antimony(III) bromide (No. 193) | r²SCAN+rVV10 | density: 4.34 g/cm^3 | decomposition energy ΔEd (compound minus competing phases): 68 meV/atom | cohesive energy per atom: 2.40 eV per atom [expt.: SbBr3 (phase not stated): density = 4.35 g/cm³ (298 K), cohesive energy = 2.25 eV per atom (heats of formation)]